First-principles data

Formula & Space group & System & Functional & Remark & Result \\
\hline
Hf$_{2}$PbSrO$_{6}$ & P4/mmm & - & PBEsol & doubtful & directional harmonic mean hole mass ⟨1/m$_{h}$*⟩⁻¹ 1.528 m_e \\
ZrAl$_{2}$PbO$_{6}$ & R32 & - & PBE & - & directional harmonic mean hole mass ⟨1/m$_{h}$*⟩⁻¹ 1.354 m_e \\
TiSi4C5 & R3m & - & GFN1-xTB (tight binding) & - & directional harmonic mean hole mass ⟨1/m$_{h}$*⟩⁻¹ 1.172 m_e; Voigt–Reuss–Hill shear modulus 98.98 GPa; Hill Young's modulus E$_{H}$ 253.6 GPa; elastic constant C$_{11}$ 374.5 GPa; elastic constant C$_{12}$ 127.5 GPa \\
ordered Hf$_{0.5}$Zr$_{0.5}$O$_{2}$ & I4$_{1}$/a & +3% biaxial strain in (001), no Poisson relaxation & TPSS & doubtful & directional harmonic mean hole mass ⟨1/m$_{h}$*⟩⁻¹ 1.392 m_e \\
AlSc$_{2}$N$_{3}$ & Immm & constrained to the Sc$_{2}$GaN$_{3}$ lattice & RPBE & - & directional harmonic mean hole mass ⟨1/m$_{h}$*⟩⁻¹ 0.413 m_e \\
ordered ZnSi$_{0.5}$Ge$_{0.5}$P$_{2}$ & Pc & - & MS2 & - & directional harmonic mean hole mass ⟨1/m$_{h}$*⟩⁻¹ 0.353 m_e \\
TaSbO$_{5}$ & I4mm & - & LDA+U & doubtful & directional harmonic mean hole mass ⟨1/m$_{h}$*⟩⁻¹ 1.461 m_e \\
Pb$_{2}$KPCl$_{2}$ & P$\bar{6}$m2 & - & r2SCAN & - & directional harmonic mean hole mass ⟨1/m$_{h}$*⟩⁻¹ 0.617 m_e; Voigt–Reuss–Hill shear modulus 15.86 GPa; Hill Young's modulus E$_{H}$ 41.32 GPa; elastic constant C$_{11}$ 50.57 GPa; elastic constant C$_{12}$ 27.17 GPa \\
ordered HfSn$_{0.5}$Ge$_{0.5}$O$_{4}$ & P2 & - & PBEsol & doubtful & directional harmonic mean hole mass ⟨1/m$_{h}$*⟩⁻¹ 3.396 m_e \\
BaSnTe2 & R-3m & - & PBEsol & doubtful & directional harmonic mean hole mass ⟨1/m$_{h}$*⟩⁻¹ 0.318 m_e \\
ordered Mg$_{0.75}$Cd$_{0.25}$O & Pm$\bar{3}$m & -2% (001) biaxial strain & PBEsol & doubtful & directional harmonic mean hole mass ⟨1/m$_{h}$*⟩⁻¹ 0.674 m_e \\
Ga$_{2}$InBN$_{4}$ & Cm & 5 GPa & LAK & - & directional harmonic mean hole mass ⟨1/m$_{h}$*⟩⁻¹ 0.553 m_e \\
Y2Sc2InN5 & R3m & -2.25% uniaxial strain along [0001], other dimensions held & PBEsol & - & directional harmonic mean hole mass ⟨1/m$_{h}$*⟩⁻¹ 0.582 m_e; elastic strain energy 7.529 meV per atom; uniaxial stress (+ tensile, − compressive) -8.251 GPa \\
Y$_{2}$La$_{4}$O$_{9}$ & C2/m & +3% biaxial strain in (001), no Poisson relaxation & LAK & - & directional harmonic mean hole mass ⟨1/m$_{h}$*⟩⁻¹ 1.726 m_e \\
Mg2ZnO3 & P-3m1 & -0.8% uniaxial strain along [0001] & r2SCAN+D4 & - & directional harmonic mean hole mass ⟨1/m$_{h}$*⟩⁻¹ 1.114 m_e; elastic strain energy 0.592 meV per atom; uniaxial stress (+ tensile, − compressive) -2.553 GPa \\
Ni$_{3}$Rb$_{2}$S$_{4}$ & Fmmm & -0.75% [010] uniaxial strain & vdW-DF-cx & doubtful & directional harmonic mean hole mass ⟨1/m$_{h}$*⟩⁻¹ 2.102 m_e \\
BaFBr & P4/nmm & constrained to the BaFCl lattice & LDA & - & directional harmonic mean hole mass ⟨1/m$_{h}$*⟩⁻¹ 0.914 m_e \\
ordered Cd$_{0.5}$Zn$_{0.5}$S & P3m1 & - & PW91 & - & directional harmonic mean hole mass ⟨1/m$_{h}$*⟩⁻¹ 0.400 m_e \\
ordered AlP$_{0.25}$As$_{0.75}$ & Pmm2 & +2.25% biaxial strain in (001), no Poisson relaxation & RPBE & - & directional harmonic mean hole mass ⟨1/m$_{h}$*⟩⁻¹ 0.235 m_e; elastic strain energy 10.69 meV per atom; average in-plane normal stress (+ tensile, − compressive) 3.147 GPa \\
Li6MoO6 & R-3 & - & PBE & doubtful & directional harmonic mean hole mass ⟨1/m$_{h}$*⟩⁻¹ 1.096 m_e \\
GeSiN2O & Cc & -3% biaxial strain in the (010) plane & LDA & doubtful & directional harmonic mean hole mass ⟨1/m$_{h}$*⟩⁻¹ 2.162 m_e \\
ZrO2 & P42/nmc & +0.5% uniaxial strain along [001] & PBE & doubtful & directional harmonic mean hole mass ⟨1/m$_{h}$*⟩⁻¹ 1.557 m_e \\
ordered ZnSn$_{0.5}$Si$_{0.5}$O$_{3}$ & R3 & +1% (0001) biaxial strain & PBE & - & directional harmonic mean hole mass ⟨1/m$_{h}$*⟩⁻¹ 2.401 m_e; elastic strain energy 2.322 meV per atom; average in-plane normal stress (+ tensile, − compressive) 3.814 GPa \\
ordered W$_{0.25}$Mo$_{0.75}$Te$_{2}$ & Imm2 & +1.5% [001] uniaxial strain & LDA & - & directional harmonic mean hole mass ⟨1/m$_{h}$*⟩⁻¹ 1.278 m_e \\